{"formula": "a 6-layer stack of BN in Ab Bc Ca Ab Bc Ca stacking", "case": "sites lettered from the bottom, anions in capitals", "xc": "optB86b-vdW", "remark": "not checked against measurements", "unit-cell parameter frozen at the single-layer value [angstrom]": 2.510, "binding energy per interface between layers [meV/Å^2]": 25.64, "potential step ΔV (upper minus lower vacuum) [mV]": 723.5, "vertical electric polarisation P_2D (upwards taken as positive) [pC/m]": 6.406}
{"formula": "AbA-CaC-AbA-stacked MoSe2/WSe2/WSe2 heterotrilayer (bottom layer first)", "case": "stacking listed bottom to top, anions in uppercase, layers strained to a common in-plane lattice constant", "xc": "r²SCAN+rVV10", "remark": "not checked against measurements", "lattice constant a [angstrom]": 3.303, "biaxial strain ε applied to the MoSe2 layer [%]": 0.02, "biaxial strain ε applied to the WSe2 layer [%]": -0.01, "binding energy per interface between layers [meV/Å^2]": 21.60, "potential step ΔV (upper minus lower vacuum) [mV]": 36.1, "vertical electric polarisation P_2D (upwards taken as positive) [pC/m]": 0.320}
{"formula": "a 5-layer stack of MoS2 in AbA BaB AcA BaB AbA stacking", "case": "sites lettered from the bottom, anions in capitals", "xc": "LDA", "remark": "not checked against measurements", "unit-cell parameter frozen at the single-layer value [angstrom]": 3.120, "potential step ΔV (upper minus lower vacuum) [mV]": 0.0, "vertical electric polarisation P_2D (upwards taken as positive) [pC/m]": 0.000}
{"formula": "2L-ZrSe2 (antiparallel, AbC AcB → AbC BaC sliding)", "case": "P = 4 GPa along the layer normal, ABC notation starting at the bottom, uppercase for anion sites", "xc": "rev-vdW-DF2", "remark": "not checked against measurements", "unit-cell parameter frozen at the single-layer value [angstrom]": 3.768, "change in the potential step ΔV = V(vacuum above) − V(vacuum below) [mV]": -207.7, "switchable 2D polarization (half the absolute change in out-of-plane dipole moment per unit area) [pC/m]": 0.920, "monolayer (1L) 2D stiffness C11 [N/m]": 67.3, "monolayer (1L) 2D stiffness C12 [N/m]": 12.7}
{"formula": "stack of α-In2Se3-type Ga2Se3 (fourfold side down), α-In2Se3-type Ga2Se3 (fourfold side down) and α-In2Se3-type Ga2Se3 (fourfold side up) (bottom to top) in AbBcA BaAcB AcBbA stacking", "case": "site order: bottom to top, uppercase = anion", "xc": "r²SCAN+rVV10", "remark": "not checked against measurements", "unit-cell parameter frozen at the single-layer value [angstrom]": 3.776, "magnitude of the electrostatic potential step across a lone α-In2Se3-type Ga2Se3 layer on this lattice [V]": 1.285, "binding energy per interface between layers [meV/Å^2]": 16.68, "potential step ΔV (upper minus lower vacuum) [mV]": -1177.6, "vertical electric polarisation P_2D (upwards taken as positive) [pC/m]": -10.427}
{"formula": "2L-PtSe2 (antiparallel, AbC AcB → AbC BaC sliding)", "case": "strain: -4% biaxial, stacking order: bottom → top, anions: uppercase", "xc": "optB86b-vdW", "remark": "not checked against measurements", "lattice constant set equal to that of the correspondingly strained monolayer [angstrom]": 3.561, "change in the potential step ΔV = V(vacuum above) − V(vacuum below) [mV]": -144.5, "switchable 2D polarization (half the absolute change in out-of-plane dipole moment per unit area) [pC/m]": 0.640, "monolayer (1L) 2D stiffness C11 [N/m]": 76.2, "monolayer (1L) 2D stiffness C12 [N/m]": 26.2}
{"formula": "antiparallel bilayer of GaS sliding from AbbA BaaB to AbbA CbbC stacking", "case": "site order: bottom to top, uppercase = anion", "xc": "optB86b-vdW", "remark": "not checked against measurements", "unit-cell parameter frozen at the single-layer value [angstrom]": 3.592}
{"formula": "WS2 with 4 layers stacked AbA, CaC, AcA, CaC from the bottom up", "case": "site order: bottom to top, uppercase = anion", "xc": "r²SCAN+rVV10", "unit-cell parameter frozen at the single-layer value [angstrom]": 3.173}
{"formula": "5-layer stack of WSe2 in AbA BcB CbC BcB CaC stacking", "case": "site order: bottom to top, uppercase = anion", "xc": "rev-vdW-DF2", "remark": "not checked against measurements", "unit-cell parameter frozen at the single-layer value [angstrom]": 3.299, "binding energy per interface between layers [meV/Å^2]": 22.79, "potential step ΔV (upper minus lower vacuum) [mV]": -106.5, "vertical electric polarisation P_2D (upwards taken as positive) [pC/m]": -0.943}
{"formula": "monolayer PtSe2 sliding on monolayer ZrS2 from the antiparallel AbC AcB to the antiparallel AbC BaC configuration", "case": "stacking listed bottom to top, anions in uppercase, layers strained to a common in-plane lattice constant", "xc": "r²SCAN+rVV10", "remark": "not checked against measurements", "lattice constant a [angstrom]": 3.682, "biaxial strain ε applied to the ZrS2 layer [%]": 0.15, "biaxial strain ε applied to the PtSe2 layer [%]": -0.14, "change in the potential step ΔV = V(vacuum above) − V(vacuum below) [mV]": -94.0, "switchable 2D polarization (half the absolute change in out-of-plane dipole moment per unit area) [pC/m]": 0.416, "interlayer binding energy (in AbC AcB stacking) [meV/Å²]": 17.85}
{"formula": "4-layer stack of InSe in AbbA BccB CbbC BccB stacking", "case": "site order: bottom to top, uppercase = anion", "xc": "r²SCAN+rVV10", "unit-cell parameter frozen at the single-layer value [angstrom]": 4.005}
{"formula": "MoSe2 (4 layers, AbA/BaB/AcA/CaC polytype)", "case": "site order: bottom to top, uppercase = anion", "xc": "rev-vdW-DF2", "remark": "not checked against measurements", "unit-cell parameter frozen at the single-layer value [angstrom]": 3.294, "binding energy per interface between layers [meV/Å^2]": 22.86, "potential step ΔV (upper minus lower vacuum) [mV]": -54.7, "vertical electric polarisation P_2D (upwards taken as positive) [pC/m]": -0.484}
{"formula": "a bilayer of α-In2Se3 (fourfold side down) on α-In2Se3 (fourfold side up) sliding from AcBbA BcCaB to AcBbA CaAbC stacking", "case": "at +4% biaxial strain, sites lettered from the bottom, anions in capitals", "xc": "rev-vdW-DF2", "remark": "not checked against measurements", "lattice constant set equal to that of the correspondingly strained monolayer [angstrom]": 4.219, "change in the potential step ΔV = V(vacuum above) − V(vacuum below) [mV]": -38.3, "switchable 2D polarization (half the absolute change in out-of-plane dipole moment per unit area) [pC/m]": 0.170, "monolayer (1L) 2D stiffness C11 [N/m]": 49.0, "monolayer (1L) 2D stiffness C12 [N/m]": 18.3}
{"formula": "a stack of WS2, MoS2 and WS2 (bottom to top) in AbA BcB CaC stacking", "case": "sites lettered from the bottom, anions in capitals, strained to a common lattice", "xc": "r²SCAN+rVV10", "remark": "not checked against measurements", "lattice constant a [angstrom]": 3.173, "biaxial strain ε applied to the WS2 layer [%]": -0.02, "biaxial strain ε applied to the MoS2 layer [%]": 0.05, "binding energy per interface between layers [meV/Å^2]": 22.02, "potential step ΔV (upper minus lower vacuum) [mV]": -108.5, "vertical electric polarisation P_2D (upwards taken as positive) [pC/m]": -0.961}
{"formula": "2L-SnS2 (antiparallel, AbC AcB → AbC BaC sliding)", "case": "P = 1 GPa along the layer normal, ABC notation starting at the bottom, uppercase for anion sites", "xc": "optB86b-vdW", "remark": "not checked against measurements", "unit-cell parameter frozen at the single-layer value [angstrom]": 3.669, "change in the potential step ΔV = V(vacuum above) − V(vacuum below) [mV]": -55.3, "switchable 2D polarization (half the absolute change in out-of-plane dipole moment per unit area) [pC/m]": 0.245, "monolayer (1L) 2D stiffness C11 [N/m]": 73.3, "monolayer (1L) 2D stiffness C12 [N/m]": 17.4}
{"formula": "4-layer stack of H-MoTe2 in AbA BcB CaC BcB stacking", "case": "site order: bottom to top, uppercase = anion", "xc": "LDA", "remark": "not checked against measurements", "unit-cell parameter frozen at the single-layer value [angstrom]": 3.465, "potential step ΔV (upper minus lower vacuum) [mV]": -69.3, "vertical electric polarisation P_2D (upwards taken as positive) [pC/m]": -0.614}
{"formula": "bilayer of WSSe (Se-W-S from the bottom) on WSSe (S-W-Se from the bottom) sliding from AbA BcB to AbA CaC stacking", "case": "site order: bottom to top, uppercase = anion", "xc": "r²SCAN+rVV10", "remark": "not checked against measurements", "unit-cell parameter frozen at the single-layer value [angstrom]": 3.237, "magnitude of the electrostatic potential step across a lone WSSe layer on this lattice [V]": 0.716, "change in the potential step ΔV = V(vacuum above) − V(vacuum below) [mV]": 71.1, "switchable 2D polarization (half the absolute change in out-of-plane dipole moment per unit area) [pC/m]": 0.315, "interlayer cohesive energy [meV/Å^2]": 21.25, "activation energy for interlayer sliding [meV per unit cell]": 12.68}
{"formula": "a bilayer of WSSe (Se-W-S from the bottom) on MoSSe (S-Mo-Se from the bottom) sliding from AbA BcB to AbA CaC stacking", "case": "sites lettered from the bottom, anions in capitals, strained to a common lattice", "xc": "rev-vdW-DF2", "remark": "not checked against measurements", "lattice constant a [angstrom]": 3.231, "change in the potential step ΔV = V(vacuum above) − V(vacuum below) [mV]": 79.0, "switchable 2D polarization (half the absolute change in out-of-plane dipole moment per unit area) [pC/m]": 0.350}
{"formula": "2L-HfS2 (antiparallel, AbC AcB → AbC BaC sliding)", "case": "P = 8 GPa along the layer normal, ABC notation starting at the bottom, uppercase for anion sites", "xc": "LDA", "remark": "not checked against measurements", "unit-cell parameter frozen at the single-layer value [angstrom]": 3.564, "change in the potential step ΔV = V(vacuum above) − V(vacuum below) [mV]": -51.0, "switchable 2D polarization (half the absolute change in out-of-plane dipole moment per unit area) [pC/m]": 0.226, "activation energy for interlayer sliding [meV per unit cell]": 50.96, "energy barrier per unit area for interlayer sliding [meV/Å^2]": 4.631, "max. interlayer shear stress [MPa]": 1127}